[ωB97M-V//ωB97X-D3(BJ)] dissociative ionization of gaseous Ru(O)H into RuH + O⁺ + 2 e⁻ by electron impact (remark: not checked against measurements): thermochemical threshold energy at 0 K = 18.49 eV
[ωB97M-V//ωB97X-D3(BJ)] reaction BaH₂(g) + e⁻ → BaH⁺(g) + H(g) + 2e⁻ (remark: not checked against measurements): thermochemical threshold energy at 0 K = 7.21 eV
[r2SCAN-D4//ωB97X-D3(BJ)] the gas-phase dissociative ionization e⁻ + ZnCl2(NCMe) → ZnCl(NCMe)⁺ + Cl + 2 e⁻, NCMe: acetonitrile (remark: not checked against measurements): thermochemical threshold energy at 0 K = 10.42 eV
[PBE0-D3(BJ)//ωB97X-D3(BJ)] gas-phase dissociative ionization e⁻ + ZnMe → Zn + CH3⁺ + 2 e⁻ (remark: not checked against measurements): thermochemical threshold energy at 0 K = 10.69 eV
[r2SCAN-D4//ωB97X-D3(BJ)] dissociative ionization of gaseous ZrCl₂I into ZrClI + Cl⁺ + 2 e⁻ by electron impact (remark: not checked against measurements): thermochemical threshold energy at 0 K = 18.29 eV
[ωB97M-V//ωB97X-D3(BJ)] gas-phase dissociative electron attachment e⁻ + SiHMe → SiH⁻ + CH3 (remark: not checked against measurements): thermochemical threshold energy at 0 K = 2.07 eV
[PBE0-D3(BJ)//ωB97X-D3(BJ)] dissociative ionization of gaseous TaO(OH)₂ into Ta(OH)₂ + O⁺ + 2 e⁻ by electron impact (remark: not checked against measurements; a ground state's spin is unsure): thermochemical threshold energy at 0 K = 21.63 eV
[r2SCAN-D4//ωB97X-D3(BJ)] gas-phase dissociative ionization e⁻ + TaF5(PMe3) → TaF5⁺ + PMe3 + 2 e⁻ (remark: not checked against measurements): thermochemical threshold energy at 0 K = 14.58 eV
[r2SCAN-D4//ωB97X-D3(BJ)] the gas-phase dissociative ionization e⁻ + Ta(NtBu)(NMe2)2 → Ta(NMe2)2⁺ + NtBu + 2 e⁻ (remark: not checked against measurements; a ground state's spin is unsure): thermochemical threshold energy at 0 K = 11.46 eV
[r2SCAN-D4//ωB97X-D3(BJ)] gas-phase dissociative ionization e⁻ + AsH2(tBu) → AsH2 + tBu⁺ + 2 e⁻ (remark: not checked against measurements): thermochemical threshold energy at 0 K = 8.90 eV
[r2SCAN-D4//ωB97X-D3(BJ)] gas-phase dissociative electron attachment e⁻ + SiF3(OMe) → SiF3 + OCH3⁻ (remark: not checked against measurements): thermochemical threshold energy at 0 K = 3.66 eV
[r2SCAN-D4//ωB97X-D3(BJ)] gas-phase DEA reaction SeO₂Br + e⁻ → SeOBr⁻ + O (remark: not checked against measurements; a ground state's spin is unsure): thermochemical threshold energy at 0 K = 0.51 eV
[ωB97M-V//ωB97X-D3(BJ)] gas-phase dissociative electron attachment e⁻ + 4-FC6H4NH2 → C6H4F⁻ (SMILES Fc1cc[c]cc1) + NH2, parent molecule: 4-fluoroaniline (remark: not checked against measurements): thermochemical threshold energy at 0 K = 3.13 eV
[PBE0-D3(BJ)//ωB97X-D3(BJ)] reaction SiClBrI(g) + e⁻ → SiClI⁺(g) + Br(g) + 2e⁻ (remark: not checked against measurements): thermochemical threshold energy at 0 K = 11.36 eV
[CCSD(T)//ωB97X-D3(BJ)] the gas-phase ion-pair formation e⁻ + AlMe2(OMe) → AlMe2⁺ + OCH3⁻ + e⁻ (remark: not checked against measurements): thermochemical threshold energy at 0 K = 9.72 eV
[PBE0-D3(BJ)//ωB97X-D3(BJ)] the gas-phase dissociative ionization e⁻ + Nb(NtBu)(NEt2) → Nb(NEt2) + NtBu⁺ (rearranged) + 2 e⁻ (remark: not checked against measurements; a ground state's spin is unsure): thermochemical threshold energy at 0 K = 10.84 eV
[ωB97M-V//ωB97X-D3(BJ)] gas-phase dissociative ionization e⁻ + AlMe(SiH3) → Al(SiH3) + CH3⁺ + 2 e⁻ (remark: not checked against measurements): thermochemical threshold energy at 0 K = 11.71 eV
[ωB97M-V//ωB97X-D3(BJ)] gas-phase dissociative electron attachment e⁻ + SbCl2(NMe2) → SbCl(NMe2)⁻ + Cl (remark: not checked against measurements): thermochemical threshold energy at 0 K = 1.92 eV
[r2SCAN-D4//ωB97X-D3(BJ)] reaction RhH(PF₃)(g) + e⁻ → Rh(PF₃)⁺(g) + H⁻(g) + e⁻ (remark: not checked against measurements): thermochemical threshold energy at 0 K = 9.97 eV
[PBE0-D3(BJ)//ωB97X-D3(BJ)] gas-phase dissociative ionization e⁻ + SiMe2I → SiMeI⁺ + CH3 + 2 e⁻ (remark: not checked against measurements): thermochemical threshold energy at 0 K = 10.66 eV
[r2SCAN-D4//ωB97X-D3(BJ)] the gas-phase dissociative electron attachment e⁻ + WHCl2 → WHCl + Cl⁻ (remark: not checked against measurements): thermochemical threshold energy at 0 K = 0.98 eV
[ωB97M-V//ωB97X-D3(BJ)] gas-phase DEA reaction CF₃OCH₃ + e⁻ → CH₃OCF₂ + F⁻, parent molecule: methyl trifluoromethyl ether (remark: not checked against measurements): thermochemical threshold energy at 0 K = 2.17 eV
[B2GP-PLYP-D3(BJ)//ωB97X-D3(BJ)] gas-phase dissociative ionization e⁻ + Sn(iPr)(NMe2)3 → Sn(NMe2)3 + iPr⁺ + 2 e⁻ (remark: not checked against measurements): thermochemical threshold energy at 0 K = 9.66 eV
[B2GP-PLYP-D3(BJ)//ωB97X-D3(BJ)] gas-phase DEA reaction ZnCl(NSi₂H₆) + e⁻ → Zn(NSi₂H₆)⁻ + Cl (remark: not checked against measurements): thermochemical threshold energy at 0 K = 2.42 eV
[ωB97M-V//ωB97X-D3(BJ)] the gas-phase dissociative electron attachment e⁻ + Si3Cl8 → SiCl3SiCl2SiCl2⁻ + Cl, parent molecule: octachlorotrisilane (remark: not checked against measurements): thermochemical threshold energy at 0 K = 1.24 eV
[ωB97M-V//ωB97X-D3(BJ)] gas-phase DEA reaction Ta(O)H + e⁻ → TaO + H⁻ (remark: not checked against measurements; a ground state's spin is unsure): thermochemical threshold energy at 0 K = 1.69 eV
[B2GP-PLYP-D3(BJ)//ωB97X-D3(BJ)] the gas-phase dissociative electron attachment e⁻ + WH2F → WH2 + F⁻ (remark: not checked against measurements): thermochemical threshold energy at 0 K = 2.50 eV
[ωB97M-V//ωB97X-D3(BJ)] the gas-phase dissociative electron attachment e⁻ + CuH → Cu + H⁻ (remark: not checked against measurements): thermochemical threshold energy at 0 K = 2.00 eV
[B2GP-PLYP-D3(BJ)//ωB97X-D3(BJ)] gas-phase ion-pair formation e⁻ + AlMe2(OH) → AlMe2⁺ + OH⁻ + e⁻ (remark: not checked against measurements): thermochemical threshold energy at 0 K = 9.96 eV
[PBE0-D3(BJ)//ωB97X-D3(BJ)] the gas-phase ion-pair formation e⁻ + iBu → C3H6⁺ + CH3⁻ + e⁻, parent molecule: isobutyl radical (remark: not checked against measurements): thermochemical threshold energy at 0 K = 10.50 eV
[CCSD(T)//ωB97X-D3(BJ)] the gas-phase dissociative electron attachment e⁻ + CoOBr2 → CoOBr⁻ + Br (remark: not checked against measurements; some of this molecule's thresholds have a large triples correction): thermochemical threshold energy at 0 K = -1.46 eV
[CCSD(T)//ωB97X-D3(BJ)] gas-phase dissociative ionization e⁻ + allyl → CH2=C=CH2⁺ + H + 2 e⁻, parent molecule: allyl radical (remark: not checked against measurements): thermochemical threshold energy at 0 K = 12.06 eV